DFT results

O-for-C substitution in the near-interface region of SiO2 on polar-oriented 4H-SiC, depth 4.2 Å in the 4H-SiC, SiO2 on Si-face (0001), interface 1 / r2SCAN meta-GGA (remark: one site in one model; the same calculation in HSE06 missed its lab check) / defect level (+2/+1) above EV of 4H-SiC 1.39 eV / defect level (+1/0) above EV of 4H-SiC 1.91 eV